Computed values

According to r2SCAN molecular dynamics, the recoil ejection of H from the surface of amorphous Si2N2O whose surface holds 1.7 NH2, 3.4 OH and 3.4 NH per square nanometre (kick along the outward normal to the H atom, which has 1 H-N bond to the surface and is outermost, 1.18 nm² cell at 0 K, one trajectory after a recoil of 5.65 eV) (remark: a learned potential made the glass) has a kinetic energy of the hydrogen atom's motion normal to the surface at 1.74 fs into the trajectory of 3.76 eV, a kinetic energy of the hydrogen atom's motion normal to the surface at 4.13 fs into the trajectory of 1.24 eV, a kinetic energy of the hydrogen atom's motion normal to the surface at 8.95 fs into the trajectory of 0.27 eV, a kinetic energy of the hydrogen atom's motion normal to the surface at 16.71 fs into the trajectory of 0.22 eV, a kinetic energy of the hydrogen atom's motion normal to the surface at 24.72 fs into the trajectory of 0.23 eV and a kinetic energy of the hydrogen atom's motion normal to the surface at 31.74 fs into the trajectory of 0.22 eV.